Formula & System & Method & Remark & Result \\
\hline
Ga2O3 in the amorphous state & O atom (neighbours Ga at 1.85 Å (which has 5 O), Ga at 1.87 Å (4 O), Ga at 1.92 Å (5 O)), sample 3, generated by quenching, no defect introduced & HSE06 ΔSCF on r²SCAN geometries & not checked against measurements; a learned potential made the glass & O 1s BE shift vs. mean O BE of the defect-free film -0.21 eV \\
Co(0001) bearing 1.2 terrace Cl per nm² & etch step *CoCl + *Cl → CoCl2(g) (the Co is an adatom, and takes Cl from the terrace), surface area of 0.84 nm² per cell & r²SCAN+rVV10 & the open-shell product is less sure & zero-point correction to the reaction energy to the separated products -0.03 eV \\